Compound; Case; Functional; Remark; Result
bulk GaSb (F-43m) in which 3.12% of the antimony sites are occupied by oxygen (impurity density 5.5×10²⁰ cm⁻³); periodic array of neutral dopants, at the undoped r2SCAN+rVV10 lattice, site symmetry 3m, no spin-orbit coupling; LAK on r2SCAN geometries; "not checked against measurements; another form is close in energy, and other methods may prefer it; its carriers are neither clearly free nor bound; the conduction band edge is ill-defined"; "dopant-induced shift of the lowest CBM sublevel -0.982 eV; lowest-sublevel spectral weight of the split conduction band minimum (CBM) 28 %; dopant-induced shift of the second-lowest CBM sublevel 0.052 eV; fraction of conduction-band-edge spectral weight in the second lowest of the split levels 39 %; doping-induced shift of the third-lowest CBM sublevel 0.099 eV; spectral weight of level 3 (third-lowest in energy) of the split conduction band edge 14 %"
cubic SrTiO3 (Pm-3m) with Ge/(Ge+Ti) = 12.5% (2.1×10²¹ cm⁻³); periodic array of neutral dopants, at the undoped r2SCAN lattice, no spin-orbit coupling; HSE06 on r2SCAN geometries; not checked against measurements; "dopant-induced shift of the lowest CBM sublevel -29.518 eV; lowest-sublevel spectral weight of the split conduction band minimum (CBM) 8 %; dopant-induced shift of the second-lowest CBM sublevel 0.066 eV; fraction of conduction-band-edge spectral weight in the second lowest of the split levels 68 %; doping-induced shift of the third-lowest CBM sublevel 0.507 eV; spectral weight of level 3 (third-lowest in energy) of the split conduction band edge 22 %"
2H-WS2 (P63/mmc) with Sb on 2.08% of the S sites (7.7×10²⁰ cm⁻³); bulk layered crystal, periodic array of neutral dopants, at the undoped r2SCAN+rVV10 lattice, no spin-orbit coupling; r2SCAN on r2SCAN+rVV10 geometries; not checked against measurements; "dopant-induced shift of the lowest CBM sublevel -0.006 eV; lowest-sublevel spectral weight of the split conduction band minimum (CBM) 87 %; dopant-induced shift of the second-lowest CBM sublevel 0.112 eV; fraction of conduction-band-edge spectral weight in the second lowest of the split levels 10 %"
lead-doped β-Ga2O3 (C2/m) at a doping level of 6.3×10²⁰ cm⁻³ (1.67% of the gallium sites); periodic array of neutral dopants, site beside 6 O, at the undoped r2SCAN lattice, site symmetry m, no spin-orbit coupling; r2SCAN; "not checked against measurements; another form is close in energy, and other methods may prefer it; the conduction band edge is ill-defined"; "doping-induced energy shift of the lowest sublevel of the split minority-spin conduction band minimum -0.472 eV; spectral weight of the lowest minority-spin CBM-derived level 56 %; minority-spin CB edge shift (doped − undoped), second-lowest split level 0.469 eV; host CBM character of the second-lowest CBM-derived minority-spin level 43 %"
β-Ga2O3 (space group C2/m) doped with 3.2×10²¹ cm⁻³ Re (8.33% substitution on the Ga sublattice); periodic array of neutral dopants, site beside 6 O, at the undoped r2SCAN lattice, no spin-orbit coupling; TASK on r2SCAN geometries; "not checked against measurements; the conduction band edge is ill-defined"; "doping-induced energy shift of the lowest sublevel of the split minority-spin conduction band minimum -0.080 eV; spectral weight of the lowest minority-spin CBM-derived level 26 %; minority-spin CB edge shift (doped − undoped), second-lowest split level 0.289 eV; host CBM character of the second-lowest CBM-derived minority-spin level 70 %"
Nb-doped HfS2 (P3̅m1), 2.08% Nb_Hf, 3.1×10²⁰ cm⁻³; bulk layered crystal, periodic array of neutral dopants, at the undoped r2SCAN+rVV10 lattice, site symmetry 2/m, no spin-orbit coupling; LAK on r2SCAN+rVV10 geometries; "not checked against measurements; another form is close in energy, and other methods may prefer it"; "doping-induced energy shift of the lowest sublevel of the split minority-spin conduction band minimum -0.117 eV; spectral weight of the lowest minority-spin CBM-derived level 34 %; minority-spin CB edge shift (doped − undoped), second-lowest split level -0.008 eV; host CBM character of the second-lowest CBM-derived minority-spin level 33 %; shift on doping of the third-lowest level of the split conduction band edge (minority spin) 0.049 eV; spectral weight of the third-lowest CBM-derived level (minority spin) 28 %"
bulk AlSb (F-43m) in which Te substitutes for 6.25% of the Sb (N_Te = 1.1×10²¹ cm⁻³); periodic array of neutral dopants, at the undoped r2SCAN+rVV10 lattice, no spin-orbit coupling; r2SCAN; not checked against measurements; "dopant-induced shift of the lowest CBM sublevel -0.088 eV; lowest-sublevel spectral weight of the split conduction band minimum (CBM) 91 %; dopant-induced shift of the second-lowest CBM sublevel 0.160 eV; fraction of conduction-band-edge spectral weight in the second lowest of the split levels 8 %"
P-4m2 phase of GaAlAs2 with carbon substituted for 3.12% of its gallium atoms (3.4×10²⁰ dopants per cm³); ordered alloy, periodic array of neutral dopants, at the undoped r2SCAN lattice, no spin-orbit coupling; r2SCAN; not checked against measurements; "dopant-induced shift of the lowest CBM sublevel -0.831 eV; lowest-sublevel spectral weight of the split conduction band minimum (CBM) 13 %; dopant-induced shift of the second-lowest CBM sublevel -0.044 eV; fraction of conduction-band-edge spectral weight in the second lowest of the split levels 46 %; doping-induced shift of the third-lowest CBM sublevel 0.049 eV; spectral weight of level 3 (third-lowest in energy) of the split conduction band edge 20 %"
heavily oxygen-doped germanium (Fd-3m, 3.12% of sites substituted, 1.4×10²¹ cm⁻³); periodic array of neutral dopants, at the undoped r2SCAN lattice, site symmetry mm2, no spin-orbit coupling, conduction band edge taken at L; TASK on r2SCAN geometries; "not checked against measurements; the host is distorted throughout the cell; another form is close in energy, and other methods may prefer it; its carriers are neither clearly free nor bound; the conduction band edge is ill-defined"; "dopant-induced shift of the lowest CBM sublevel -0.311 eV; lowest-sublevel spectral weight of the split conduction band minimum (CBM) 20 %; dopant-induced shift of the second-lowest CBM sublevel 0.155 eV; fraction of conduction-band-edge spectral weight in the second lowest of the split levels 24 %; doping-induced shift of the third-lowest CBM sublevel 0.200 eV; spectral weight of level 3 (third-lowest in energy) of the split conduction band edge 15 %"
4H-SiC (P63mc) at a substitutional Cd doping level of 7.6×10²⁰/cm³ (1.56% of C lattice sites); periodic array of neutral dopants, site beside 4 Si (hexagonal), at the undoped r2SCAN lattice, site symmetry 3m, no spin-orbit coupling; LAK on r2SCAN geometries; not checked against measurements; "doping-induced energy shift of the lowest sublevel of the split minority-spin conduction band minimum -0.045 eV; spectral weight of the lowest minority-spin CBM-derived level 18 %; minority-spin CB edge shift (doped − undoped), second-lowest split level 0.081 eV; host CBM character of the second-lowest CBM-derived minority-spin level 71 %"
InGaZnO4 (R3m) with P on 11.1% of the In sites (1.4×10²¹ cm⁻³); crystal with Ga and Zn in separate layers, periodic array of neutral dopants, at the undoped r2SCAN lattice, site symmetry m, no spin-orbit coupling; LAK on r2SCAN geometries; "not checked against measurements; another form is close in energy, and other methods may prefer it; the conduction band edge is ill-defined"; "dopant-induced shift of the lowest CBM sublevel -1.061 eV; lowest-sublevel spectral weight of the split conduction band minimum (CBM) 32 %; dopant-induced shift of the second-lowest CBM sublevel 0.375 eV; fraction of conduction-band-edge spectral weight in the second lowest of the split levels 65 %"
InGaZnO4 (R3m) with Sb on 4% of the In sites (4.9×10²⁰ cm⁻³); crystal with Ga and Zn in separate layers, periodic array of neutral dopants, at the undoped r2SCAN lattice, no spin-orbit coupling; r2SCAN; "not checked against measurements; the conduction band edge is ill-defined"; "dopant-induced shift of the lowest CBM sublevel -0.473 eV; lowest-sublevel spectral weight of the split conduction band minimum (CBM) 51 %; dopant-induced shift of the second-lowest CBM sublevel 0.412 eV; fraction of conduction-band-edge spectral weight in the second lowest of the split levels 48 %"